Formula, Space group, System, Method, Result
Pt3SiGe, Cmcm, -, DFT (PBEsol), mean density of states in a window of roughly ±0.4 eV centred on E_F 0.365 states/eV per atom; formation energy referenced to the Cmcm phases of Pt3Ge2 and Pt3Si2 -11.43 meV atom⁻¹
Mn2CrO4, "C2/c, #15", "N_O (next to 2 Cr and 2 Mn), 1 in 16", r2SCAN meta-GGA, lattice parameter along the a axis 8.313 Å; lattice constant b 8.315 Å; unit-cell parameter c 5.990 Å; average distance from the impurity site to the 4 nearest atoms 1.970 Å; relative change in volume per atom -0.976 %
CuPt-ordered GaAlAs2, R3m, "(11-20) surface, 6.1 Å film", DFT (PBE), γ_surf 0.7 J m-2
CuGaSe2, P-4m2, "Zn substituting for Ga, 1 in 8", DFT (PBEsol), substitution energy E_sub 0.0 eV